Na2TaNbSe4 in P-6m2; DFT-HSE06; theoretical smallest direct band-gap energy Eg,dir 1.32 eV; theoretical fundamental gap including spin–orbit effects 0.75 eV; theoretical spin-orbit-corrected direct band-gap energy 1.08 eV
pyrochlore In2Ir2O7; DFT-r2SCAN; unscreened plasma energy of the conduction electrons 1.36 eV; lowest plasmon excitation energy 1.27 eV; width of the transparent window on the high-energy side of the plasmon 0.00 eV; total solar absorptance of an opaque surface 75 %; T_lum (film thickness 10 nm) 86 %; average interband ε₂ between 800 and 2500 nm 6.6